First-principles data

We ran r2SCAN+rVV10 on a (110) slab of CoSn15Te16 (P1) and found that its E_surf is 0.41 J/m².